Calculated properties

Formula, Symmetry, Case, Method, Result
BC2N (110) surface, #17, 5.1 Å film, PBEsol, mean distance to the nearest neighbour 1.392 Å; distance between the film's outermost nuclei 3.907 Å; shortest distance between two atoms 1.353 Å
ZrTe2, #164, "nanosheet, 4 layers", PBE+D3(BJ), mean distance to the nearest neighbour 2.883 Å; height between the outermost atoms 23.32 Å; mean spacing of the layers 6.550 Å
TiTa2Nb2N5 (100) surface, #12, 13.9 Å film, PBEsol, mean distance to the nearest neighbour 2.092 Å; distance between the film's outermost nuclei 13.11 Å; shortest distance between two atoms 1.990 Å
ZrTiGe2Si2, C2, "(100) surface, 8.7 Å film", PBEsol, mean distance to the nearest neighbour 2.570 Å; distance between the film's outermost nuclei 6.684 Å; shortest distance between two atoms 2.513 Å
3R-MoSSe, #160, "nanosheet, 4 layers", r²SCAN+D3(BJ), mean distance to the nearest neighbour 2.445 Å; height between the outermost atoms 22.27 Å; mean spacing of the layers 6.354 Å
ordered Ga0.5Al0.5P (11-20) surface, #156, 5.8 Å film, PBE, mean distance to the nearest neighbour 2.347 Å; distance between the film's outermost nuclei 4.254 Å; shortest distance between two atoms 2.317 Å
Ru2Ir, P-3m1, "(0001) surface, 6.6 Å film", PBEsol, mean distance to the nearest neighbour 2.636 Å; distance between the film's outermost nuclei 4.272 Å; shortest distance between two atoms 2.636 Å
W3GeSi5 (010) surface, #42, 13.8 Å film, PBE, mean distance to the nearest neighbour 2.556 Å; distance between the film's outermost nuclei 11.69 Å; shortest distance between two atoms 2.514 Å
NaYAgIn (110) surface, #99, 7.7 Å film, PBE, mean distance to the nearest neighbour 3.111 Å; distance between the film's outermost nuclei 5.723 Å; shortest distance between two atoms 2.966 Å
ordered Zr0.5Ti0.5Ge (010) surface, #38, 7.7 Å film, PBE, mean distance to the nearest neighbour 2.698 Å; distance between the film's outermost nuclei 6.134 Å; shortest distance between two atoms 2.645 Å
Co2CSe (100) surface, #31, 8.3 Å film, PBE, mean distance to the nearest neighbour 1.940 Å; distance between the film's outermost nuclei 8.273 Å; shortest distance between two atoms 1.767 Å
B2NAs, C2/m, "(010) surface, 5.3 Å film", PBE, mean distance to the nearest neighbour 1.574 Å; distance between the film's outermost nuclei 4.559 Å; shortest distance between two atoms 1.358 Å
ZrNF (110) surface, #216, 3.6 Å film, PBEsol, mean distance to the nearest neighbour 2.044 Å; distance between the film's outermost nuclei 2.604 Å; shortest distance between two atoms 1.987 Å
InGaAlP3 (010) surface, #44, 7.9 Å film, PBEsol, mean distance to the nearest neighbour 2.373 Å; distance between the film's outermost nuclei 6.475 Å; shortest distance between two atoms 2.329 Å
α-quartz SiO2, P3221, "(0001) surface, 16.3 Å film", PBEsol, mean distance to the nearest neighbour 1.604 Å; distance between the film's outermost nuclei 15.43 Å; shortest distance between two atoms 1.520 Å
omega-Ti (11-20) surface, -, 9.0 Å film, PBEsol, mean distance to the nearest neighbour 2.636 Å; distance between the film's outermost nuclei 6.684 Å; shortest distance between two atoms 2.555 Å